First-principles data

Within PW91, cubic zinc telluride is found to have an average electron effective mass of 0.08 m₀. In experiments on ZnTe (F-43m), the electron mass is 0.124 m_e.